DFT results

interstitial O in amorphous In-Zn oxide (In:Zn = 1:5), at a site where it rests at charge 0 as a peroxide ion, with O bonded to Zn at 1.96 Å, Zn at 2.01 Å, Zn at 2.17 Å, and O bonded to Zn at 2.05 Å, In at 2.20 Å
functional: DFT-HSE06
remark: a learned potential made the glass; not checked against measurements, and a related check on crystals missed; one site in one model
transition level above valence band (0/-2): 1.39 eV

anatase TiO2 in I41/amd, nitrogen atom occupying an oxygen lattice site
functional: r2SCAN with HSE06 band edges
remark: an unsure finite-size correction; the host's gap is unsure; this method missed its lab check
transition level above valence band (+5/+4): 1.68 eV
transition level below conduction band (+5/+4): 1.96 eV

tetragonal rutile SnO2, nitrogen atom occupying an oxygen lattice site neighboring a nitrogen atom occupying an oxygen lattice site, global-minimum configuration found for each charge state
functional: DFT-r2SCAN
remark: not checked against measurements
transition level above valence band (0/-1): 1.53 eV
pressure coefficient of the transition level's height above the valence band (0/-1): -1 meV/GPa
pressure coefficient of the transition level's depth below the conduction band (0/-1): 55 meV/GPa

gamma-InSe in R3m, fluorine interstitial defect
functional: DD-RSH-CAM + a hydrogenic model with r2SCAN's band mass
remark: a lower state may be missing; this method missed its lab check
transition level above valence band (0/-1): 0.04 eV
transition level below conduction band (0/-1): 1.41 eV

Zn-for-Sn substitution in a freestanding 1T-phase SnS2 monolayer
functional: r2SCAN+rVV10
remark: such values missed their lab check
transition level above valence band (0/-2): 1.55 eV
transition level below conduction band (0/-2): 0.40 eV
transition level relative to the vacuum level (0/-2): -5.56 eV

C-for-Se substitution in a freestanding 1T-phase HfSe2 monolayer
functional: dielectric-dependent range-separated hybrid r2SCAN
remark: such values missed their lab check
transition level above valence band (+2/+1): 0.24 eV
transition level below conduction band (+2/+1): 1.81 eV
transition level relative to the vacuum level (+2/+1): -6.25 eV

wurtzite CdS, antimony atom occupying a cadmium lattice site
functional: HSE06 + a hydrogenic model with r2SCAN's band mass
transition level above valence band (+1/0): 2.20 eV
transition level below conduction band (+1/0): 0.03 eV

baddeleyite-type HfO2, cadmium atom occupying a hafnium lattice site, total magnetization (μB): 1 for q = +1, 0 for q = 0
functional: DFT-HSE06
remark: the same atoms are lower as another defect
transition level above valence band (+1/0): 0.63 eV
transition level below conduction band (+1/0): 5.09 eV